First-principles data

Within RPBE, cubic iridium (Ir) [#225] (remark: not checked against measurements) is found to have an Ir Frenkel pair formation energy for well-separated defects of 9.52 eV.